DFT results

When S_F in rutile F2Mg (P42/mnm) is calculated with hybrid DFT (HSE06) (remark: not checked against measurements), the emission FWHM at 300 K for hole capture in charge state -1 is 0.86 eV. We ran hybrid DFT (HSE06) on Cr_i in rhombohedral BaO3Ti (R3m) (remark: a lower state may be missing; this method missed its lab check on levels) and found that its emission FWHM at 300 K for electron capture in charge state +3 is 0.66 eV. We ran hybrid DFT (HSE06) on Bi on P's site in GaAl3P4 (P-43m) (an ordered alloy) and found that its emission FWHM at 300 K for electron capture in charge state +1 is 0.33 eV. When vanadium at the indium position in GaInO4Zn (R3m) is calculated with hybrid DFT (HSE06) (remark: this method missed its lab check on levels), the emission FWHM at 300 K for hole capture in charge state 0 is 0.64 eV. We ran DD-RSH-CAM on H_As in cubic AsB and found that its emission FWHM at 300 K for hole capture in charge state -1 is 0.22 eV. When Na_Al in B3 AlP is calculated with DD-RSH-CAM, the emission FWHM at 300 K for electron capture in charge state -1 is 0.32 eV. We ran hybrid DFT (HSE06) on Ir on Zr's site in ZrO2 (P42/nmc) and found that its emission FWHM at 300 K for hole capture in charge state -1 is 0.65 eV. We ran hybrid DFT (HSE06) on Si_N in ordered Ga0.125Al0.875N (Cm) (ordered alloy, lattice site 2a, coordination shell Al ×3, Ga ×1 at avg. 1.91 Å) (remark: not checked against measurements) and found that its emission FWHM at 300 K for electron capture in charge state 0 is 0.56 eV. We ran hybrid DFT (HSE06) on Ti on Cd's site in wurtzite CdS (P63mc) (remark: this method missed its lab check on levels) and found that its emission FWHM at 300 K for electron capture in charge state +2 is 0.42 eV. We ran DD-RSH-CAM on Ru_i in ordered In0.125Al0.875N (Cm) (alloy with ordered site occupancies) (remark: a lower state may be missing; this method missed its lab check on levels) and found that its emission FWHM at 300 K for hole capture in charge state +1 is 0.70 eV. When Ge_P in zinc-blende InP (F-43m) is calculated with hybrid DFT (HSE06) (remark: not checked against measurements), the emission FWHM at 300 K for electron capture in charge state 0 is 0.26 eV. When C on Al's site in rhombohedral LaAlO3 (R-3c) is calculated with DD-RSH-CAM (remark: a charge may not be stable; this method missed its lab check on levels), the emission FWHM at 300 K for hole capture in charge state 0 is 1.13 eV. We ran DD-RSH-CAM on In on Ge's site in rutile GeO2 (P42/mnm) (remark: this method missed its lab check on levels) and found that its emission FWHM at 300 K for electron capture in charge state 0 is 0.78 eV. When Ti on Al's site in In3AlAs4 (P-43m) (an ordered alloy) is calculated with DD-RSH-CAM (remark: this method missed its lab check on levels), the emission FWHM at 300 K for electron capture in charge state +1 is 0.25 eV. We ran hybrid DFT (HSE06) on Se_C in cubic diamond (C) and found that its emission FWHM at 300 K for hole capture in charge state +1 is 0.60 eV. We ran hybrid DFT (HSE06) on C_i in monoclinic HfO2 (remark: a lower state may be missing; a charge may not be stable; this method missed its lab check on levels) and found that its emission FWHM at 300 K for hole capture in charge state +1 is 0.93 eV.